cubic Laves phase NdIr₂ was studied in PBEsol, where its avg. NN distance r_NN equals 2.817 Å, its lattice parameter a equals 7.535 Å and its mean nearest-neighbour (NN) distance of iridium for a coordination number of 6 equals 2.664 Å. In the lab, it shows a = 7.605 Å (C15 Cu2Mg type).

rhombohedral LaPt₂Sn [R3̄m] (constrained to the LaPt₂Ga lattice) was studied in r2SCAN, where its avg. NN distance r_NN equals 2.742 Å and its average nearest-neighbor distance at the 6-coordinate Sn site equals 2.630 Å.

monoclinic iridium pernitride [P2₁/c] ((010) plane strained biaxially by +2.4%, remaining dimensions unchanged) was studied in HSE06, where its avg. NN distance r_NN equals 1.631 Å, its minimum first-shell distance around N equals 1.426 Å and its maximum distance from N to its first-shell neighbors equals 1.426 Å.

Within r2SCAN, tetragonal Cd₂AgAlTe₄ [I4̄2m] (constrained to the Mg₂AgAlTe₄ lattice) is found to have an avg. NN distance r_NN of 2.688 Å and an average nearest-neighbor distance at the 4-coordinate Cd site of 2.813 Å.

triclinic ZnPbSn₂P₃Sb [P1] ((100) plane strained biaxially by +1%, remaining dimensions unchanged) was studied in r2SCAN, where its avg. NN distance r_NN equals 2.552 Å, its minimum first-shell distance around Pb equals 2.847 Å and its maximum distance from Pb to its first-shell neighbors equals 2.987 Å.

Mg5TiSn2 [C222] (on the lattice of Mg5TiAl2) was studied in r2SCAN, where its avg. NN distance r_NN equals 3.011 Å and its average nearest-neighbor distance at the 12-coordinate Sn site equals 3.036 Å.

Within r²SCAN+D3(BJ), trigonal Zr₃S₃Se₂Te [P3m1] ((0001) plane strained biaxially by -2.4%, remaining dimensions unchanged) is found to have an avg. NN distance r_NN of 2.623 Å, a minimum first-shell distance around Se of 2.637 Å and a maximum distance from Se to its first-shell neighbors of 2.680 Å.

InAl2P3 [I-4m2] (+3% uniaxial strain along [001], other dimensions held) was studied in r2SCAN, where its avg. NN distance r_NN equals 2.428 Å, its minimum first-shell distance around P equals 2.400 Å and its maximum distance from P to its first-shell neighbors equals 2.554 Å.

W2SiGe [P2/m] (on the lattice of Ti2SiGe) was studied in r2SCAN, where its avg. NN distance r_NN equals 2.548 Å and its average nearest-neighbor distance at the 12-coordinate W site equals 2.815 Å.

Within HSE06, tetragonal yttrium arsenate [I4₁/a] (constrained to the ScAsO₄ lattice) is found to have an avg. NN distance r_NN of 1.758 Å and an average nearest-neighbor distance at the 8-coordinate Y site of 2.257 Å.

cinnabar-type CdTe [P3121] (+1% uniaxial strain along [1-100], other dimensions held) was studied in r2SCAN, where its avg. NN distance r_NN equals 2.878 Å, its minimum first-shell distance around Cd equals 2.876 Å and its maximum distance from Cd to its first-shell neighbors equals 2.884 Å.

VPtS3Te [P3m1] (on the lattice of SnPtS3Te) was studied in r²SCAN+rVV10, where its avg. NN distance r_NN equals 2.471 Å and its average nearest-neighbor distance at the 3-coordinate V site equals 2.365 Å.